{"formula": "non-crystalline SiO2 with 4.1 surface OH groups per square nanometer", "case": "reaction O-H* + MoO2Cl2 → O-MoO2Cl* + HCl at a full inhibitor layer of hexamethyldisilazane (bound by SiMe3(NHSiMe3) + H* → SiC3H9* + SiC3H11N; 2.8 per nm²), less one molecule per cell,, A = 1.45 nm², P = 10 Pa", "xc": "transition-state theory on ωB97M-V//r²SCAN+rVV10", "remark": "not checked against measurements; one patch of a glass that a learned potential made; the slab has a lower form; with estimated vibrations", "Arrhenius activation energy referenced to the adsorbed state at 400 °C [eV]": 0.73, "log10[k(400 °C)/s⁻¹] for the adsorbed precursor state reacting": 6.8, "common logarithm of the rate coefficient for the reverse process (per second) at 400 °C": 8.2, "Arrhenius desorption energy E_des of the gaseous product, T = 400 °C [eV]": 0.37, "400 °C desorption rate constant of the gaseous product, as log10(k/s⁻¹)": 12.4, "base-10 logarithm of the reactive sticking coefficient, 400 °C": -6.6}
{"formula": "amorphous Si3N4 surface with 4.3 NH2 nm⁻² and 4.3 NH nm⁻²", "case": "reaction [C5H9O2]* + Mo(CO)6 → [C5H9O2]Mo(CO)5* + CO at a full inhibitor layer of pivalic acid (bound by tBuCOOH + NH2* → C5H9O2* + NH3; 3.4 per nm²), A = 1.16 nm², P = 10 Pa", "xc": "transition-state theory on ωB97M-V//r²SCAN+rVV10", "remark": "not checked against measurements; from a constrained structure, not a true saddle; its edge-sharing tetrahedra may be unusually reactive; one patch of a glass that a learned potential made; the slab has a lower form; with estimated vibrations", "Arrhenius activation energy referenced to the adsorbed state at 250 °C [eV]": 1.54, "log10[k(250 °C)/s⁻¹] for the adsorbed precursor state reacting": -2.6, "common logarithm of the rate coefficient for the reverse process (per second) at 250 °C": 12.4, "base-10 logarithm of the reactive sticking coefficient, 250 °C": -16.1}